Relaxed structures from a DFT study of Zn on Ge's site in GeO2 (P42/mnm)

They can include metastable forms and reference structures, such as a clean host or a free molecule. Learned potentials proposed many of the starting structures, and made any amorphous part.

A periodic cell (Ge47O96Zn, net moment 2 μB), relaxed in HSE06:
144
Lattice="0 8.8233 8.6103 8.8233 0 -8.6103 0 8.8233 -8.6103" pbc="T T T"
O 7.463 7.464 -14.34
O 7.968 5.263 -12.91
O 7.978 9.669 -12.907
Ge 6.628 11.019 -12.915
O 7.466 7.469 -11.477
Ge 4.412 8.823 -11.482
O 5.768 10.17 -11.483
O 7.476 11.878 -11.483
O 3.563 9.678 -10.051
O 5.27 12.376 -10.053
O 7.969 14.084 -10.051
O 7.959 5.265 -10.043
Ge 6.611 6.623 -10.045
O 5.261 7.968 -10.044
O 7.97 9.676 -10.043
Ge 6.618 11.029 -10.046
O 7.472 3.046 -8.629
Ge 4.378 4.445 -8.597
O 5.753 5.767 -8.61
O 3.051 7.476 -8.605
O 7.469 7.47 -8.611
Zn 0.048 8.775 -8.572
Ge 4.402 8.821 -8.608
O 5.763 10.174 -8.612
O 3.086 11.906 -8.606
O 7.472 11.884 -8.612
Ge 4.413 13.234 -8.61
O 5.741 14.56 -8.606
Ge 6.607 2.217 -7.181
O 5.26 3.563 -7.184
O 3.551 5.272 -7.162
O 7.959 5.263 -7.18
Ge 2.193 6.631 -7.152
Ge 6.612 6.619 -7.176
O 5.267 7.969 -7.175
O 3.563 9.676 -7.168
O 7.968 9.679 -7.187
Ge 2.205 11.033 -7.178
Ge 6.615 11.032 -7.179
O 5.271 12.375 -7.172
O 7.97 14.084 -7.168
Ge 6.614 15.441 -7.178
O 7.958 0.865 -7.088
O 0.901 7.922 -7.044
Ge 8.819 8.828 -5.767
O 5.76 1.356 -5.744
O 3.059 3.061 -5.737
O 7.468 3.063 -5.744
Ge 4.413 4.41 -5.732
O 1.376 5.727 -5.712
O 5.762 5.765 -5.737
O 3.096 7.447 -5.712
O 7.471 7.471 -5.744
Ge 0.034 8.79 -5.716
Ge 4.412 8.82 -5.736
O 1.359 10.184 -5.73
O 5.769 10.172 -5.738
O 3.062 11.887 -5.741
O 7.475 11.877 -5.738
Ge 4.419 13.227 -5.747
O 5.759 14.584 -5.741
O 5.272 3.551 -4.305
O 3.567 5.256 -4.292
O 7.967 5.273 -4.305
Ge 2.216 6.608 -4.295
Ge 6.615 6.625 -4.304
O 0.865 7.959 -4.271
O 5.277 7.98 -4.296
O 3.561 9.679 -4.3
O 7.982 9.664 -4.318
Ge 2.205 11.032 -4.308
Ge 6.624 11.023 -4.311
O 0.85 12.385 -4.308
O 5.264 12.382 -4.301
O 3.556 14.09 -4.318
Ge 2.219 15.428 -4.314
Ge 6.615 15.441 -4.308
O 5.262 16.797 -4.308
O 3.055 3.052 -2.868
Ge 0.004 4.423 -2.867
Ge 4.418 4.405 -2.868
O 1.356 5.76 -2.863
O 5.771 5.768 -2.868
O 3.063 7.467 -2.863
O 7.469 7.495 -2.859
Ge 0.001 8.822 -2.861
Ge 4.4 8.82 -2.867
O 1.354 10.18 -2.867
O 5.753 10.189 -2.867
O 3.057 11.892 -2.872
O 7.457 11.894 -2.867
Ge 0.001 13.234 -2.872
Ge 4.389 13.258 -2.884
O 1.358 14.579 -2.883
O 5.754 14.589 -2.872
O 3.068 16.289 -2.883
O 7.913 9.734 -1.551
O 0.871 16.775 -1.512
Ge 2.22 2.214 -1.421
O 0.852 3.568 -1.44
O 3.559 5.264 -1.441
Ge 2.211 6.613 -1.433
Ge 6.609 6.603 -1.421
O 0.856 7.967 -1.432
O 5.256 7.971 -1.44
O 3.559 9.687 -1.432
Ge 2.2 11.036 -1.435
Ge 6.52 11.127 -1.446
O 0.855 12.385 -1.434
O 5.229 12.417 -1.433
O 3.543 14.103 -1.437
Ge 2.194 15.452 -1.435
O 1.384 1.417 -0.005
Ge 0.006 4.416 -0.002
O 1.353 5.764 -0.001
O 7.406 7.439 -0.005
O 3.059 7.47 -0.001
Ge 0.002 8.821 -0.006
Ge 4.408 8.817 -0.002
O 1.354 10.178 -0.001
O 5.777 10.175 -0.019
O 3.057 11.893 0
Ge 0.002 13.244 0.003
O 1.348 14.596 0.005
O 0.85 3.569 1.437
O 3.558 5.265 1.439
Ge 2.211 6.612 1.433
O 0.855 7.969 1.426
O 5.254 7.973 1.437
O 3.561 9.687 1.43
Ge 2.204 11.034 1.434
O 0.854 12.38 1.436
Ge 0.001 4.418 2.868
O 1.353 5.762 2.864
O 3.061 7.47 2.864
Ge 4.405 8.822 2.868
O 1.353 10.176 2.866
Ge 0.004 13.235 2.874
O 0.872 7.952 4.258
O 3.55 9.679 4.305
Ge 2.199 11.032 4.307
O 0.843 12.369 4.314
Ge 0.06 8.763 5.678
O 1.329 10.177 5.751

A periodic cell (Ge47O96Zn, charge +1, net moment 3 μB), relaxed in HSE06:
144
Lattice="0 8.8233 8.6103 8.8233 0 -8.6103 0 8.8233 -8.6103" pbc="T T T"
O 7.496 7.47 -14.354
Ge 8.769 8.878 -14.269
O 7.974 5.269 -12.917
Ge 6.621 6.614 -12.91
O 5.273 7.973 -12.918
O 7.951 9.696 -12.862
O 7.468 7.469 -11.473
Ge 4.415 8.822 -11.48
O 5.757 10.18 -11.472
O 7.467 11.89 -11.472
O 7.963 5.261 -10.045
Ge 6.612 6.619 -10.043
O 5.256 7.964 -10.04
O 3.554 9.671 -10.047
O 7.969 9.678 -10.035
Ge 6.614 11.032 -10.042
O 5.262 12.385 -10.047
O 7.976 14.092 -10.047
O 7.479 3.037 -8.632
Ge 4.412 4.412 -8.61
O 5.757 5.757 -8.61
O 3.037 7.479 -8.588
O 7.467 7.467 -8.61
Ge 4.411 8.829 -8.607
O 5.76 10.179 -8.61
O 7.468 11.887 -8.61
Ge 8.818 13.236 -8.607
Ge 6.624 2.199 -7.174
O 5.276 3.547 -7.182
O 3.587 5.236 -7.166
O 7.964 5.256 -7.181
Ge 2.299 6.525 -7.159
Ge 6.619 6.612 -7.178
O 5.261 7.963 -7.176
O 3.556 9.677 -7.169
O 7.966 9.68 -7.187
Ge 2.206 11.042 -7.175
Ge 6.615 11.031 -7.18
O 5.267 12.379 -7.175
O 7.97 14.091 -7.169
Ge 6.605 15.44 -7.175
O 7.96 0.863 -7.096
O 0.921 7.902 -7.016
Ge 8.819 8.828 -5.772
O 5.759 1.357 -5.732
O 3.068 3.059 -5.74
O 7.466 3.065 -5.732
Ge 4.437 4.386 -5.722
Ge 8.822 4.415 -5.74
O 1.367 5.748 -5.735
O 5.764 5.756 -5.74
O 3.075 7.457 -5.735
O 7.469 7.468 -5.747
Ge 4.421 8.829 -5.74
O 1.353 10.151 -5.744
O 5.766 10.176 -5.742
O 3.053 11.878 -5.739
O 7.471 11.88 -5.742
Ge 4.418 13.228 -5.747
Ge 8.818 13.226 -5.74
O 5.768 14.593 -5.739
Ge 6.606 2.218 -4.292
O 5.268 3.555 -4.29
O 3.562 5.261 -4.304
O 7.973 5.273 -4.303
Ge 2.202 6.622 -4.297
Ge 6.614 6.621 -4.31
O 0.842 7.981 -4.279
O 5.269 7.974 -4.304
O 3.554 9.672 -4.306
O 7.981 9.666 -4.332
Ge 2.209 11.026 -4.3
Ge 6.622 11.025 -4.313
O 0.851 12.373 -4.308
O 5.261 12.385 -4.307
O 3.555 14.091 -4.32
Ge 2.218 15.429 -4.318
O 3.055 3.053 -2.872
Ge 0.005 4.421 -2.87
Ge 4.405 4.418 -2.864
O 1.353 5.766 -2.868
O 5.77 5.768 -2.872
O 3.057 7.471 -2.868
O 7.47 7.496 -2.866
Ge 4.402 8.818 -2.87
O 1.354 10.179 -2.863
O 5.749 10.19 -2.875
O 3.059 11.891 -2.871
O 7.457 11.898 -2.875
Ge 0.001 13.232 -2.87
Ge 4.386 13.26 -2.888
O 1.357 14.582 -2.879
O 5.756 14.587 -2.871
O 3.065 16.289 -2.879
Ge 0.004 8.819 -2.838
O 7.902 9.744 -1.594
Ge 6.525 11.122 -1.451
O 0.863 16.783 -1.514
Ge 2.219 2.206 -1.435
O 0.854 3.556 -1.441
O 3.556 5.267 -1.436
Ge 2.208 6.615 -1.431
Ge 6.617 6.605 -1.435
O 0.857 7.966 -1.423
O 5.267 7.97 -1.441
O 3.562 9.683 -1.435
Ge 2.204 11.034 -1.433
O 0.859 12.391 -1.429
O 5.236 12.41 -1.445
O 3.547 14.099 -1.428
Ge 2.2 15.447 -1.437
Zn 0 0 0
O 1.379 1.379 0
O 3.068 3.068 0
Ge 0.006 4.411 -0.004
Ge 4.412 4.412 0
O 1.355 5.76 0
O 5.756 5.756 0
O 7.444 7.444 0
O 3.064 7.468 0
Ge 0 8.823 0
Ge 4.412 8.818 -0.004
O 1.356 10.179 0
O 5.786 10.168 -0.022
O 3.066 11.889 0
O 1.345 14.61 0.022
O 0.848 3.554 1.436
O 3.562 5.262 1.436
Ge 2.209 6.614 1.432
O 0.855 7.969 1.425
O 5.269 7.976 1.436
O 3.568 9.683 1.429
Ge 2.211 11.028 1.433
O 0.86 12.386 1.435
O 1.356 5.757 2.862
O 3.067 7.467 2.862
Ge 4.408 8.824 2.87
O 1.355 10.177 2.863
O 0.872 7.951 4.252
O 3.55 9.674 4.308
Ge 2.202 11.032 4.3
O 0.849 12.377 4.306
Ge 0.054 8.769 5.659
O 1.328 10.176 5.744

A periodic cell (Ge47O96Zn, net moment 2 μB), relaxed in HSE06:
144
Lattice="0 8.8233 8.6103 8.8233 0 -8.6103 0 8.8233 -8.6103" pbc="T T T"
O 7.494 7.464 -14.359
Ge 8.74 8.906 -14.287
O 7.973 5.266 -12.919
Ge 6.623 6.616 -12.921
O 5.281 7.978 -12.923
O 7.943 9.704 -12.854
O 7.469 7.468 -11.477
Ge 4.415 8.815 -11.483
O 5.754 10.18 -11.47
O 7.466 11.893 -11.47
O 3.564 9.667 -10.051
O 5.263 12.384 -10.055
O 7.98 14.083 -10.051
O 7.96 5.264 -10.046
Ge 6.612 6.619 -10.047
O 5.263 7.963 -10.041
O 7.969 9.678 -10.037
Ge 6.61 11.037 -10.043
O 7.476 3.042 -8.629
Ge 4.412 4.412 -8.611
O 5.758 5.758 -8.611
O 3.042 7.476 -8.594
O 7.468 7.468 -8.611
Ge 4.408 8.825 -8.609
O 5.763 10.176 -8.609
O 7.471 11.884 -8.609
Ge 8.821 13.238 -8.609
Ge 6.643 2.18 -7.156
O 5.275 3.548 -7.183
O 3.584 5.24 -7.167
O 7.963 5.263 -7.182
Ge 2.292 6.532 -7.169
Ge 6.619 6.612 -7.176
O 5.264 7.96 -7.177
O 3.569 9.679 -7.169
O 7.968 9.679 -7.186
Ge 2.208 11.047 -7.194
Ge 6.616 11.031 -7.178
O 5.275 12.372 -7.167
O 7.968 14.077 -7.169
Ge 6.6 15.439 -7.194
O 7.933 0.891 -7.061
O 0.916 7.908 -7.016
Ge 8.821 8.826 -5.768
O 5.728 1.379 -5.715
O 3.065 3.059 -5.736
O 7.444 3.095 -5.715
Ge 4.436 4.387 -5.725
Ge 8.815 4.415 -5.74
O 1.364 5.749 -5.74
O 5.765 5.758 -5.736
O 3.074 7.459 -5.74
O 7.468 7.469 -5.746
Ge 4.422 8.828 -5.742
O 1.359 10.153 -5.749
O 5.775 10.168 -5.738
O 3.056 11.877 -5.745
O 7.479 11.872 -5.738
Ge 4.424 13.222 -5.749
Ge 8.819 13.225 -5.742
O 5.769 14.591 -5.745
Ge 2.201 2.207 -4.302
Ge 6.597 2.226 -4.288
O 5.26 3.564 -4.285
O 3.556 5.268 -4.308
O 7.978 5.281 -4.299
Ge 2.191 6.632 -4.305
Ge 6.617 6.623 -4.302
O 0.833 7.99 -4.29
O 5.266 7.973 -4.304
O 3.557 9.674 -4.308
O 7.991 9.656 -4.322
Ge 2.207 11.023 -4.311
Ge 6.632 11.014 -4.307
O 0.845 12.365 -4.313
O 5.268 12.379 -4.305
O 3.564 14.083 -4.328
Ge 2.226 15.42 -4.325
O 3.054 3.056 -2.868
Ge 0.005 4.422 -2.87
Ge 4.399 4.424 -2.864
O 1.345 5.775 -2.875
O 5.768 5.769 -2.868
O 3.049 7.478 -2.875
O 7.464 7.493 -2.864
Ge 4.402 8.819 -2.87
O 1.355 10.178 -2.867
O 5.75 10.187 -2.872
O 3.059 11.888 -2.876
O 7.46 11.897 -2.872
Ge 0.008 13.231 -2.873
Ge 4.388 13.259 -2.888
O 1.379 14.551 -2.898
O 5.758 14.588 -2.876
O 3.096 16.267 -2.898
Ge 0.003 8.821 -2.845
O 7.908 9.739 -1.597
O 0.891 16.756 -1.552
Ge 2.18 15.466 -1.457
Ge 2.224 2.208 -1.419
O 0.856 3.569 -1.443
O 3.549 5.274 -1.445
Ge 2.208 6.615 -1.435
Ge 6.616 6.599 -1.419
O 0.856 7.967 -1.426
O 5.254 7.967 -1.443
O 3.559 9.686 -1.436
Ge 2.204 11.034 -1.436
Ge 6.532 11.115 -1.443
O 0.861 12.384 -1.43
O 5.24 12.407 -1.446
O 3.548 14.098 -1.43
Zn 0 0 -0.001
O 1.413 1.413 -0.001
O 3.096 3.096 -0.001
Ge 0.002 4.408 -0.004
Ge 4.412 4.412 -0.001
O 5.728 5.727 -0.001
O 1.353 5.762 -0.003
O 7.411 7.41 -0.001
O 3.061 7.47 -0.003
Ge 0 8.823 -0.001
Ge 4.415 8.821 -0.004
O 1.355 10.178 -0.001
O 5.782 10.17 -0.019
O 3.065 11.888 -0.001
O 1.347 14.605 0.017
O 0.844 3.564 1.439
O 3.561 5.262 1.442
Ge 2.214 6.61 1.43
O 0.855 7.968 1.424
O 5.26 7.98 1.439
O 3.561 9.684 1.428
Ge 2.211 11.027 1.434
O 0.863 12.382 1.434
O 1.357 5.754 2.858
O 3.07 7.466 2.858
Ge 4.408 8.831 2.871
O 1.355 10.178 2.865
O 0.881 7.943 4.242
O 3.542 9.668 4.311
O 0.851 12.38 4.306
Ge 0.083 8.74 5.674
O 1.33 10.182 5.747

A periodic cell (Ge47O96Zn, charge -1, net moment 1 μB), relaxed in HSE06:
144
Lattice="0 8.8233 8.6103 8.8233 0 -8.6103 0 8.8233 -8.6103" pbc="T T T"
O 7.461 7.462 -14.35
O 7.97 5.266 -12.917
O 5.265 7.97 -12.917
O 7.97 9.677 -12.909
Ge 6.618 11.028 -12.916
Ge 8.821 4.416 -11.481
O 7.47 7.471 -11.481
Ge 4.415 8.822 -11.481
O 5.769 10.171 -11.483
O 7.476 11.878 -11.483
O 3.577 9.68 -10.052
O 5.271 12.376 -10.058
O 7.967 14.069 -10.052
O 7.964 5.27 -10.045
Ge 6.617 6.617 -10.047
O 5.269 7.965 -10.045
O 7.969 9.677 -10.045
Ge 6.614 11.033 -10.047
O 7.472 3.059 -8.611
Ge 4.411 4.412 -8.611
O 5.763 5.764 -8.611
O 3.059 7.472 -8.611
O 7.471 7.472 -8.611
Ge 4.407 8.823 -8.611
O 5.767 10.173 -8.611
O 7.473 11.879 -8.611
Ge 6.626 2.197 -7.173
O 5.266 3.557 -7.176
O 3.557 5.267 -7.176
O 7.964 5.27 -7.177
Ge 2.196 6.627 -7.173
Ge 6.617 6.617 -7.175
O 5.269 7.965 -7.177
O 3.577 9.68 -7.169
O 7.969 9.677 -7.177
Ge 2.216 11.04 -7.19
Ge 6.614 11.033 -7.175
O 5.271 12.376 -7.164
O 7.967 14.069 -7.169
Ge 6.607 15.431 -7.19
O 7.945 0.878 -7.101
O 0.877 7.946 -7.101
O 5.747 1.363 -5.733
O 3.059 3.06 -5.737
O 7.461 3.076 -5.733
Ge 4.411 4.412 -5.741
Ge 8.821 4.416 -5.741
O 1.362 5.748 -5.733
O 5.764 5.765 -5.737
O 3.075 7.461 -5.733
O 7.47 7.471 -5.741
Ge 0 8.824 -5.745
Ge 4.415 8.822 -5.741
O 1.361 10.185 -5.739
O 5.769 10.171 -5.739
O 3.063 11.887 -5.743
O 7.476 11.878 -5.739
Ge 4.411 13.235 -5.741
O 5.759 14.583 -5.743
O 3.558 0.854 -4.305
Ge 2.204 2.205 -4.298
O 0.853 3.558 -4.305
O 5.265 3.558 -4.306
O 3.558 5.266 -4.305
O 7.97 5.266 -4.305
Ge 2.204 6.619 -4.305
Ge 6.618 6.619 -4.298
O 0.853 7.97 -4.298
O 5.265 7.97 -4.305
O 3.558 9.677 -4.307
O 7.97 9.677 -4.313
Ge 2.204 11.028 -4.313
Ge 6.618 11.028 -4.306
O 0.853 12.382 -4.307
O 5.265 12.382 -4.306
O 3.558 14.089 -4.306
Ge 6.619 15.443 -4.313
O 3.063 3.064 -2.869
Ge 4.411 4.412 -2.871
O 1.347 5.77 -2.873
O 5.759 5.76 -2.869
O 3.054 7.476 -2.873
O 7.461 7.462 -2.872
Ge 0 8.824 -2.87
Ge 4.408 8.826 -2.871
O 1.353 10.177 -2.871
O 5.747 10.186 -2.879
O 3.059 11.883 -2.874
O 7.461 11.9 -2.879
Ge 0.002 13.232 -2.871
Ge 4.411 13.235 -2.87
O 1.362 14.571 -2.879
O 5.764 14.588 -2.874
O 3.075 16.285 -2.879
O 7.945 9.701 -1.51
O 0.877 16.77 -1.51
Ge 2.216 2.216 -1.421
O 0.856 3.578 -1.442
O 3.552 5.271 -1.448
Ge 2.209 6.615 -1.436
Ge 6.607 6.608 -1.421
O 0.853 7.97 -1.435
O 5.245 7.968 -1.442
O 3.553 9.682 -1.434
Ge 2.206 11.03 -1.437
Ge 6.626 11.02 -1.439
O 0.858 12.377 -1.434
O 5.266 12.381 -1.435
O 3.557 14.09 -1.435
Ge 2.196 15.45 -1.439
Zn 0 0 -0.001
O 1.429 1.43 -0.001
O 3.103 3.104 -0.001
Ge -0.001 4.408 -0.001
Ge 4.411 4.412 -0.001
O 5.72 5.72 -0.001
O 1.349 5.768 -0.001
O 7.394 7.395 -0.001
O 3.055 7.474 -0.001
Ge 0 8.824 -0.001
Ge 4.416 8.824 -0.001
O 1.351 10.175 -0.001
O 5.764 10.175 -0.001
O 3.059 11.884 -0.001
Ge 0 13.24 -0.001
O 1.351 14.588 -0.001
O 0.856 3.578 1.441
O 3.552 5.271 1.447
Ge 2.209 6.615 1.435
O 0.853 7.97 1.433
O 5.245 7.968 1.441
O 3.553 9.682 1.433
Ge 2.206 11.03 1.436
O 0.858 12.377 1.433
O 1.347 5.77 2.871
O 3.053 7.476 2.871
Ge 0 8.824 2.869
Ge 4.408 8.826 2.87
O 1.353 10.177 2.87
Ge 0.002 13.232 2.87
Ge 2.204 6.619 4.304
O 0.853 7.97 4.297
Ge -0.001 8.824 5.744
O 1.361 10.185 5.738

A periodic cell (Ge47O96Zn, charge -2), relaxed in HSE06:
144
Lattice="0 8.8233 8.6103 8.8233 0 -8.6103 0 8.8233 -8.6103" pbc="T T T"
O 7.456 7.455 -14.347
O 7.974 5.271 -12.92
O 5.271 7.974 -12.92
O 7.97 9.677 -12.901
Ge 6.621 11.026 -12.914
Ge 8.815 4.413 -11.483
O 7.47 7.469 -11.48
Ge 4.413 8.815 -11.483
O 5.767 10.171 -11.479
O 7.476 11.88 -11.479
O 3.579 9.676 -10.055
O 5.271 12.375 -10.057
O 7.97 14.068 -10.055
O 7.966 5.273 -10.044
Ge 6.617 6.617 -10.048
O 5.273 7.965 -10.044
O 7.97 9.676 -10.044
Ge 6.614 11.032 -10.046
O 7.47 3.061 -8.611
Ge 4.412 4.411 -8.611
Ge 8.815 4.398 -8.611
O 5.766 5.766 -8.611
O 3.061 7.47 -8.611
O 7.473 7.473 -8.611
Ge 4.399 8.815 -8.611
O 5.766 10.172 -8.611
O 7.475 11.88 -8.611
Ge 6.65 2.174 -7.161
O 5.268 3.555 -7.177
O 3.556 5.268 -7.177
O 7.966 5.273 -7.178
Ge 2.174 6.649 -7.161
Ge 6.617 6.617 -7.175
O 5.273 7.965 -7.178
O 3.579 9.676 -7.168
O 7.97 9.676 -7.178
Ge 2.212 11.035 -7.19
Ge 6.614 11.032 -7.177
O 5.271 12.375 -7.166
O 7.97 14.068 -7.168
Ge 6.612 15.435 -7.19
O 7.925 0.898 -7.054
O 0.898 7.925 -7.054
Ge 0 8.823 -5.767
O 5.722 1.379 -5.718
O 3.058 3.058 -5.736
O 7.445 3.101 -5.718
Ge 4.412 4.412 -5.746
Ge 8.815 4.413 -5.74
O 1.379 5.722 -5.718
O 5.766 5.765 -5.736
O 3.102 7.444 -5.718
O 7.47 7.469 -5.743
Ge 4.413 8.815 -5.74
O 1.368 10.191 -5.737
O 5.767 10.171 -5.743
O 3.065 11.889 -5.746
O 7.476 11.88 -5.743
Ge 4.412 13.235 -5.74
O 5.758 14.581 -5.746
Ge 2.205 2.204 -4.297
O 5.263 3.56 -4.302
O 3.56 5.263 -4.302
O 7.974 5.271 -4.303
Ge 2.203 6.62 -4.303
Ge 6.619 6.619 -4.297
O 0.854 7.97 -4.291
O 5.271 7.974 -4.303
O 3.552 9.673 -4.31
O 7.97 9.677 -4.322
Ge 2.205 11.028 -4.316
Ge 6.621 11.026 -4.309
O 0.849 12.375 -4.31
O 5.263 12.383 -4.311
O 3.56 14.086 -4.311
Ge 6.619 15.442 -4.316
O 3.065 3.065 -2.866
Ge 4.412 4.412 -2.872
O 1.348 5.766 -2.869
O 5.758 5.758 -2.866
O 3.057 7.475 -2.869
O 7.456 7.455 -2.876
Ge 0 8.823 -2.876
Ge 4.411 8.832 -2.873
O 1.354 10.177 -2.87
O 5.722 10.202 -2.894
O 3.058 11.881 -2.877
O 7.445 11.925 -2.894
Ge 0.009 13.234 -2.873
Ge 4.412 13.235 -2.866
O 1.379 14.545 -2.894
O 5.766 14.589 -2.877
O 3.102 16.268 -2.894
O 7.926 9.721 -1.559
O 0.898 16.748 -1.559
Ge 6.65 10.997 -1.451
Ge 2.174 15.473 -1.451
Ge 2.212 2.211 -1.422
O 0.853 3.578 -1.444
O 3.552 5.271 -1.447
Ge 2.209 6.614 -1.436
Ge 6.612 6.612 -1.422
O 0.853 7.97 -1.434
O 5.245 7.97 -1.444
O 3.55 9.681 -1.434
Ge 2.206 11.029 -1.438
O 0.858 12.373 -1.434
O 5.268 12.379 -1.435
O 3.556 14.091 -1.435
Zn 0 0 -0.001
O 1.431 1.431 -0.001
O 3.104 3.104 -0.001
Ge 4.412 4.412 -0.001
O 5.719 5.719 -0.001
O 1.349 5.766 -0.001
O 7.392 7.392 -0.001
O 3.057 7.475 -0.001
Ge 0 8.823 -0.001
Ge 4.425 8.832 -0.001
O 1.351 10.174 -0.001
O 5.762 10.176 -0.001
O 3.057 11.88 -0.001
Ge 0.009 13.248 -0.001
O 1.353 14.585 -0.001
O 0.853 3.578 1.442
O 3.552 5.271 1.445
Ge 2.209 6.614 1.433
O 0.853 7.97 1.432
O 5.245 7.97 1.442
O 3.55 9.681 1.432
Ge 2.206 11.029 1.436
O 0.858 12.373 1.432
O 1.348 5.766 2.867
O 3.057 7.475 2.867
Ge 0 8.823 2.874
Ge 4.411 8.832 2.871
O 1.354 10.177 2.867
Ge 0.009 13.234 2.871
Ge 2.203 6.62 4.301
O 0.854 7.97 4.289
O 3.552 9.673 4.307
O 0.85 12.375 4.307
O 1.368 10.191 5.734
Ge 0 8.823 5.765
